DFT results

[r2SCAN+U] BaSrCoF6 [P-31c] (remark: has imaginary modes): most imaginary phonon frequency = -38 cm-1, phonon cut-off frequency ν_max = 432 cm-1, frequency of the uppermost LO branch as q → 0 = 432 cm-1
[DFT-r2SCAN] Bi3AuO6 [P2/m] (remark: has imaginary modes): most imaginary phonon frequency = -89 cm-1, phonon cut-off frequency ν_max = 613 cm-1, frequency of the uppermost LO branch as q → 0 = 610 cm-1